Computed values

At the DFT-r2SCAN level, Ti4CuSi4 [C2/m] shows a formation enthalpy of -0.72 eV per atom.
According to r2SCAN+rVV10, a Ru atom occupying an Ir lattice site (site 1 of 2) in Sc2Ir3Rh3B4 [P2/m] (1 in 6) (remark: doubtful) has a net magnetic moment of the simulation cell (spin only) of 0.958 μB.
According to HISS, Br substituting for I (next to 1 Bi, 4 I, 4 O and 4 Y) in a sheet of YBiO2I2 (1 in 8) has a calculated largest E_g near the Fermi energy of 3.024 eV and a calculated occupied-unoccupied gap of 3.024 eV.
According to EV93, a (010)-oriented surface of SbAlTe3 [P2_1/m] (4.0 Å film) has an IP of 5.14 eV.